Simulation summary

Task: estimate the DFT-r2SCAN result for a Ga atom (bonded to 6 O; 3.02 Å from the defect) at interstitial H (charge -1; as H on metal; nearest metals Ga at 1.6 Å, Ga at 2.6 Å, In at 2.7 Å, Zn at 2.9 Å and Ga at 3.0 Å) in am-InGaZnO$_4$ (remark: such values missed their lab check; a learned potential made the glass; usually not the lowest form at this charge; the sign means little, as η is near 1).
Answer: quadrupole coupling C_Q of ⁷¹Ga 8.8 MHz and field-gradient asymmetry η 0.92